DFT results

Ge(TeO3)2 (space group P2_1/c, No. 14) / HSE06 / calculated smallest direct gap 5.45 eV / calculated E_g (with SOC) 5.30 eV
hexagonal C40 TiSi2, dilute limit of P doping / r²SCAN / E_sol(P) -0.72 eV / E_sol(P) at the solubility limit 0.31 eV / volume change per P solute atom -1.7 Å3